Computed values

According to LDA, Ge2SSe3 (C2) has a m_e* of 0.42 m₀.
According to r2SCAN, Ti2Rh (I4/mmm) (+0.5% biaxial strain in the (100) plane) has a lowest zone-centre optic mode frequency (negative when imaginary) of 171.3 cm^-1.
According to HSE06+D3(BJ), Sc2AsPS8 (P1, no. 1) has a computed bandgap of 2.33 eV.
According to LDA, InSiCN (P3m1) has a hole effective mass (harmonic mean over directions) of 0.572 m₀, a Voigt–Reuss–Hill shear modulus of 104.3 GPa, a Young's modulus (Voigt–Reuss–Hill average) of 263.3 GPa, an elastic modulus C11 of 329.2 GPa and an elastic modulus C12 of 104.9 GPa.
According to HSE06, RbAu3Se2 (P-3m1, no. 164) has a computed lowest direct bandgap of 2.880 eV.
According to HSE06, ordered Hg0.2Zn0.8S0.2Se0.8 (I-4m2, no. 119) (remark: without LO-TO splitting) has a highest phonon wavenumber at q = 0 (without LO–TO splitting) of 293 cm^-1.
According to PBEsol, V3Cu2 (I4/mmm) (at 9 GPa) has a V/N of 11.8 Å^3/atom.
According to PBEsol, ZnCd3Sb8 (P1) has a ΔE_f of 0.04 eV per atom.
According to PBEsol, BaPdAs (P-6m2) (remark: without LO-TO splitting) has a highest phonon wavenumber at q = 0 (without LO–TO splitting) of 209 cm^-1.
At the HSE06 level, Cd2SiO4 (cadmium orthosilicate) (C2/m, no. 12) shows a lowest zone-centre optic mode frequency (negative when imaginary) of 59.96 cm^-1.
According to r²SCAN-L, HfZrGeN (P-6m2) has a V/N of 15.6 Å^3/atom.
According to r2SCAN, Zr4ZnSn (I422, no. 97) has a room-temperature resistivity of 61.1 micro-ohm cm.